First-principles data

compound & case & method & remark & relative energy with respect to the wurtzite phase [meV per formula unit] \\
\hline
zinc blende Zn$_{0.67}$Mg$_{0.33}$O:Se with Se on 4.17% of anion sites & stress-free, one quasi-random Zn32Mg16O46Se2 cell & PBEsol & not checked against measurements & 20.5 \\